Calculated properties

lead tin iodide PbSnI4 (P2/m, no. 10), 2D sheet, 3 layers thick by HSE06@PBE (remark: doubtful: the step to a band edge, which was taken from another method's bands, may not hold here) → calculated Eg 2.6 eV